| compound | symmetry | method | shear modulus μ [GPa] | elastic modulus [GPa] |
|---|---|---|---|---|
| Na6P4O10·4H2O | P-1 | r2SCAN+rVV10 | 22 | 56 |
| TaMoMn4Al2 | P4/mmm | PBEsol | 118 | 303 |